Computed values

DFT (PBEsol) run on Ti3Hf2C2N3 (Cm), -4.5% biaxial strain in the (010) plane finished: a = 9.759 angstrom, b-axis lattice constant = 3.177 angstrom, unit-cell parameter c = 7.243 angstrom, theoretical density = 9.577 g/cm3, average nearest-neighbor distance = 2.083 angstrom, shortest center-to-vertex distance in the N coordination polyhedron = 2.064 angstrom